DFT results

At the HSE06 level, an yttrium atom occupying a zirconium lattice site in zircon-type ZrSiO4 (charge +1, spin 1, about C1 symmetry, nucleus: O with 1 Si at 1.66 Å and 2 Zr at 2.22 to 2.29 Å, 6.87 Å from the atom with the most spin) (remark: the sign means little, as η is near 1) shows a ¹⁷O nuclear quadrupole coupling e²Qq/h of 4.20 MHz and an electric field gradient asymmetry parameter of 0.96. According to r2SCAN on HSE06 geometries, a gallium atom occupying an indium lattice site complexed with an oxygen interstitial in bixbyite indium sesquioxide (charge +1, spin 1/2, on the In site with 6 O at a mean 2.19 Å, about C1 symmetry, nucleus: O with 1 Ga at 1.96 Å and 3 In at 2.18 to 2.29 Å, 2.57 Å from the atom with the most spin) (remark: the sign means little, as η is near 1) has a ¹⁷O nuclear quadrupole coupling e²Qq/h of 2.15 MHz. At the r2SCAN on HSE06 geometries level, C on O's site next to Ca on Hf's site in monoclinic HfO2 in P21/c (charge -1, spin 1/2, on the O site with 3 Hf at a mean 2.08 Å, about C1 symmetry, nucleus: O with 3 Hf at 2.05 to 2.09 Å, 2.76 Å from the atom with the most spin) (remark: the sign means little, as η is near 1) shows a ¹⁷O nuclear quadrupole coupling e²Qq/h of -0.75 MHz. At the HSE06 level, Ir on Zn's site in wurtzite ZnO in P63mc (charge +2, spin 1/2, about Cs symmetry, nucleus: O with 3 Zn at 2.01 to 2.03 Å and 1 Ir at 2.07 Å, 2.07 Å from the atom with the most spin) (remark: sensitive to the k-mesh) shows a ¹⁷O nuclear quadrupole coupling e²Qq/h of -4.53 MHz, an electric field gradient asymmetry parameter of 0.04, a Voronoi spin population of the atom of 0.010 electrons and a PAW-sphere p spin population of the atom of 0.004 electrons. According to HSE06, a gallium atom occupying a zirconium lattice site complexed with a niobium atom occupying a zirconium lattice site in baddeleyite (zirconium oxide) (charge +1, spin 1/2, about C1 symmetry, nucleus: O with 3 Zr at 2.04 to 2.20 Å, 2.73 Å from the atom with the most spin) (remark: a lower, rearranged state exists; the sign means little, as η is near 1) has a ¹⁷O nuclear quadrupole coupling e²Qq/h of 1.25 MHz and an electric field gradient asymmetry parameter of 0.96. According to r2SCAN on HSE06 geometries, F on O's site next to La on Zr's site in HfZrO4 in Pc (polar orthorhombic phase, Hf and Zr in alternate (001) planes, charge +1, spin 1/2, on the O site with 2 Hf and 1 Zr at a mean 2.11 Å, about C1 symmetry, nucleus: O with 2 Zr at 2.03 to 2.18 Å and 1 Hf at 2.14 Å, 4.55 Å from the atom with the most spin) (remark: a lower, rearranged state exists) has a ¹⁷O nuclear quadrupole coupling e²Qq/h of 1.15 MHz and a Voronoi spin population of the atom of 0.024 electrons. At the r2SCAN on HSE06 geometries level, Sb on Y's site in cubic Y2O3 in Ia-3 (charge +1, spin 1/2, on the Y site with 6 O at a mean 2.28 Å, about C3 symmetry, nucleus: O with 1 Sb at 2.22 Å and 3 Y at 2.29 to 2.35 Å, 2.22 Å from the atom with the most spin, mean of 3 alike) (remark: this charge is never the stable one) shows a ¹⁷O nuclear quadrupole coupling e²Qq/h of -4.01 MHz and a Voronoi spin population of the atom of 0.117 electrons. According to r2SCAN on HSE06 geometries, a mercury atom occupying a magnesium lattice site in MgO (magnesia) in Fm-3m, No. 225 (charge +1, spin 1/2, about D4h symmetry, nucleus: O with 5 Mg at 2.09 to 2.17 Å and 1 Hg at 2.17 Å, 2.17 Å from the atom with the most spin, mean of 4 alike) has a ¹⁷O nuclear quadrupole coupling e²Qq/h of -5.56 MHz and a Voronoi spin population of the atom of 0.175 electrons. At the r2SCAN on HSE06 geometries level, a lanthanum atom occupying an aluminum lattice site complexed with an yttrium atom occupying an aluminum lattice site in sapphire (aluminium oxide) (charge +1, spin 1/2, about C1 symmetry, nucleus: O with 2 Al at 1.88 to 1.95 Å, 1 O at 2.12 Å, 1 La at 2.20 Å and 1 Y at 2.26 Å, 2.12 Å from the atom with the most spin) shows a ¹⁷O nuclear quadrupole coupling e²Qq/h of -5.84 MHz and a Voronoi spin population of the atom of 0.382 electrons. According to DD-PBE0 on HSE06 geometries, a mercury atom occupying a tin lattice site in rutile stannic oxide (charge +1, spin 1/2, about C2h symmetry, nucleus: O with 1 Hg at 2.05 Å and 2 Sn at 2.09 to 2.13 Å, 2.65 Å from the atom with the most spin, mean of 2 alike) (remark: the sign means little, as η is near 1) has a ¹⁷O nuclear quadrupole coupling e²Qq/h of -11.0 MHz. According to DD-PBE0 on HSE06 geometries, Ga on Si's site next to interstitial K in α-quartz SiO2 in P3221 (charge +1, spin 1/2, about C1 symmetry, nucleus: O with 1 Si at 1.62 Å, 1 Ga at 1.81 Å and 1 K at 2.77 Å, 2.47 Å from the atom with the most spin) (remark: HSE06, which gave the structure, may spread the hole too far; the sign means little, as η is near 1) has a ¹⁷O nuclear quadrupole coupling e²Qq/h of 3.72 MHz. According to r2SCAN on HSE06 geometries, a beryllium atom occupying a gallium lattice site complexed with a beryllium atom occupying a gallium lattice site in monoclinic gallia (charge -1, spin 1/2, on the Ga site with 4 O at a mean 1.84 Å and the Ga site with 4 O at a mean 1.84 Å, about Cs symmetry, nucleus: O with 3 Ga at 1.84 to 1.94 Å, 2.64 Å from the atom with the most spin) has a ¹⁷O nuclear quadrupole coupling e²Qq/h of 4.62 MHz and a Voronoi spin population of the atom of 0.080 electrons. At the r2SCAN on HSE06 geometries level, B on Si's site next to P on Si's site in Si2N2O in Cmc21 (charge +1, spin 1/2, about C1 symmetry, nucleus: O with 2 Si at 1.61 to 1.65 Å, 2.69 Å from the atom with the most spin) (remark: not fully relaxed) shows a ¹⁷O nuclear quadrupole coupling e²Qq/h of -5.03 MHz and a Voronoi spin population of the atom of 0.026 electrons. At the r2SCAN on HSE06 geometries level, Al on Ti's site next to interstitial H in tetragonal SrTiO3 in I4/mcm (charge +1, spin 1/2, about C1 symmetry, nucleus: O with 1 H at 1.82 Å, 1 Al at 1.89 Å, 1 Ti at 2.22 Å and 3 Sr at 2.71 to 2.86 Å, 2.37 Å from the atom with the most spin) (remark: some of the distortion may be the host's own) shows a ¹⁷O nuclear quadrupole coupling e²Qq/h of -5.87 MHz and a Voronoi spin population of the atom of 0.390 electrons. According to r2SCAN on HSE06 geometries, a cobalt atom occupying a titanium lattice site in anatase titania (charge 0, spin 1/2, about C2v symmetry, nucleus: O with 1 Co at 1.77 Å and 2 Ti at 2.00 Å, 1.77 Å from the atom with the most spin) (remark: a lower, rearranged state exists) has a ¹⁷O nuclear quadrupole coupling e²Qq/h of -3.69 MHz and a Voronoi spin population of the atom of 0.179 electrons.